La<sub>2</sub>ScAg(110) (P4mm), 5.0 Å thick film | WC (remark: doubtful: it includes the strain energy of another functional's geometry) | surface energy σ 1.03 J/m²
Sc<sub>3</sub>Au<sub>2</sub>Cu(110) (P4/mmm), 7.0 Å thick film | hybrid DFT (HSE06) (remark: doubtful: it includes the strain energy of another functional's geometry) | surface energy σ 1.30 J/m²
In<sub>2</sub>GaAs<sub>2</sub>Sb(10-10) (P-3m1), 13.6 Å thick film | vdW-DF2 | vacuum work function 4.59 eV
BaBi<sub>3</sub> (Pm-3m) | DFT (r2SCAN) | DOS near E<sub>F</sub> (about ±0.2 eV) 0.602 states/eV per atom
Mo<sub>3</sub>VSeTe<sub>7</sub> (P3m1), Sb on the Te site (site 6 of 7), 1/21 substitution | rVV10 (remark: doubtful: the moment doesn't fit the electron count, so bands are partly filled on this k-mesh) | calculated energy of the lowest unoccupied state relative to the highest occupied state 0.000 eV
W2RuNi (I4/mmm) | rev-vdW-DF2 | calculated band gap 0.00 eV
TaMoS4 (Pmma), sheet, 1 layer | rVV10 | DOS near E<sub>F</sub> (about ±0.2 eV) 0.490 states/eV per atom
Hf2TiO6 (P42/mnm), Sb substituting for Ti, 1 in 4 | hybrid DFT (HSE06) | calculated largest gap near E<sub>F</sub> 3.388 eV | calculated energy of the lowest unoccupied state relative to the highest occupied state 0.000 eV
Ta<sub>2</sub>Si (I4/mcm), In on the Si site, 12.5% In-doped | r2SCAN+SOC | DOS near E<sub>F</sub> (about ±0.4 eV) 0.506 states/eV per atom
RhCu<sub>2</sub>Zn<sub>5</sub> (C2/m), neutral Rh-on-Zn antisite (next to 4 Cu, 2 Rh and 6 Zn), relative to the pure elements, supercell of 32 atoms | DFT (r2SCAN) (remark: doubtful) | ΔE<sub>f</sub> -0.01 eV
HfNb<sub>3</sub>CN<sub>2</sub> (Imm2) | N12 (remark: doubtful: it includes the strain energy of another functional's geometry) | formation energy from the elements -1.00 eV/atom
Th<sub>5</sub>Pb<sub>4</sub> (P6<sub>3</sub>/mcm), Cd on the Pb site (8-fold site), 1/16 substitution | SCAN+rVV10 (remark: doubtful: it includes the strain energy of another functional's geometry) | substitution energy 0.91 eV